DFT results

Formula	Case	Method	Remark	Result
GaF₃(011̄2), fivefold site	reaction Ga* + F* + Zn(C2H5)2(g) → Ga(C2H5)* + ZnF(C2H5)(g) at a top Ga atom (originally bonded to 5 F), cell area 2.01 nm²	ωB97M-V//r2SCAN+rVV10	not checked against measurements; a state may be metastable	ligand uptake energy (negative = exothermic) 0.10 eV
initially bare TiN(100), after adsorbing 16.8 O per nm²	0.71 nm² cell	r2SCAN+rVV10	a rebuilt layer, which a real surface needn't reach; the slab may be too thin	pre-modification mean Bader charge of surface Ti that becomes bonded to 1 added O 1.78 e; mean net atomic charge (Bader) after modification, surface Ti with 1 added O neighbours 1.99 e; mean Ti–N back-bond length before modification, for back bonds that stay intact, surface Ti bonded to 1 of the added O 2.111 Å; average length of the unbroken Ti–N back bonds after surface modification, for surface Ti atoms with 1 added O attached 2.124 Å
Ru(C5H7O2)3 adsorbed on Al-modified Ru(0001) (13.2 Al adatoms per nm²)	1.59 nm² cell, acac: acetylacetonate	rev-vdW-DF2	this method missed its lab check on clean surfaces; the search may have missed a lower arrangement of the layer	adsorption energy, with more negative values meaning stronger binding -0.62 eV
bond cleavage in Ta(NH₃)F₃* yielding Ta(NH₂)F₃* + H* on ε-TaN(101̄1) terminated by N atoms	-	harmonic transition-state theory on RPBE//rev-vdW-DF2	-	log₁₀ of the forward rate constant k_f (s⁻¹) at 200 °C 5.5; log₁₀ of the forward rate constant k_f (s⁻¹) at 300 °C 6.8; log₁₀ of the forward rate constant k_f (s⁻¹) at 400 °C 7.7; log10 of the backward rate constant in site⁻¹ s⁻¹ at 300 °C and unit coverages -6.6
gas-phase reaction FeBr → Fe + Br	-	a collision-limit estimate on PBE0-D3(BJ)	not checked against measurements; a ground state's spin is unsure	log10(k∞,max/s⁻¹) at 200 °C -17.0; log10(k∞,max/s⁻¹) at 300 °C -11.4; log10(k∞,max/s⁻¹) at 400 °C -7.5
elementary step CHC* → CH* + C* on NiSi₂(111) with Si termination	-	rev-vdW-DF2	the surface itself rearranges	r‡(C–C), breaking bond 1.95 Å; modulus of the imaginary harmonic frequency of the transition structure on a rigid slab 339 cm^-1; net Bader charge of the adsorbate at the transition state -2.79 e; zero-point energy contribution to the forward activation barrier -0.06 eV
low-density non-crystalline InGaZnO₄ (mass density 4.75 g/cm³)	O atom (neighbours Zn at 1.92 Å (which has 4 O), In at 2.00 Å (4 O), In at 2.08 Å (5 O); 2.39 Å from the defect) at an O vacancy (charge +2; the missing O was bonded to 3 In; nearest metals In at 2.4 Å, In at 2.6 Å, In at 2.9 Å, Zn at 3.1 Å and In at 4.0 Å)	LAK on r2SCAN geometries	such values missed their lab check; a learned potential made the glass	¹⁷O quadrupole coupling C_Q (eQV_zz/h) 5.73 MHz; η_Q 0.48
Si–O bond scission in aqueous SiF₃-OSi(OH)₃, a molecular model of SiO₂, by H2O with the aid of NH₃	with 3 extra explicit water molecules and 1 M etchant, via an associative route	r2SCAN-D4/SMD//B3LYP-D4	this method missed its lab check	ΔG_RC relative to isolated reactants (T = 25 °C) -9.3 kJ/mol; ΔG_TS1 relative to the sum of the isolated reactants (Si–O bond making, T = 25 °C) 2.8 kJ/mol; G_rel of the 1st intermediate (adduct, T = 25 °C, referenced to separated reactants) -2.9 kJ/mol; TS2 free energy vs. free reactants (2 H transfers, 25 °C) -7.2 kJ/mol; free energy of intermediate 2 (an adduct) with respect to the isolated reactants at 25 °C -54.2 kJ/mol; Gibbs free energy of TS3 (Si-O bond formation) relative to the separated reactants at 25 °C -19.8 kJ/mol